* tetragonal GdTeF in P4/nmm, tetragonal: r2SCAN+SOC net spin moment 2.33 μB/atom
* tetragonal Mg$_{2}$ZnN$_{2}$ in I4/mmm, tetragonal, +2% uniaxial strain along [100], other dimensions held: r2SCAN strain energy 3.588 meV/atom, uniaxial stress (+ tensile, − compressive) 4.947 GPa
* rhombohedral YZrFeAl$_{3}$ in R3m, rhombohedral: PBEsol net spin moment 0.25 μB/atom
* monoclinic Sc$_{2}$WC$_{2}$ in C2/c, monoclinic: r2SCAN+SOC volume 14.0 Å³/atom